DFT results

rhombohedral AgIn (space group R-3m, no. 166); DFT (PBEsol); mass density 9.317 g/cc; mean distance to the closest neighbouring atom 2.936 angstrom; cell parameter a 3.154 angstrom; lattice parameter c 13.82 angstrom; ⟨dNN⟩ (Ag site, 6-fold coordination) 2.936 angstrom